Simulation summary

crystal	space group	case	functional	remark	charge-state +2 formation energy (EF at the VB maximum) [eV]	charge-state +1 formation energy (EF at the VB maximum) [eV]
Sc2CF2	#164	native Sc interstitial (Sc_{i}), in the growth that favours it most	r2SCAN+rVV10 with HSE06 band edges	further charges may be stable	-0.25	1.27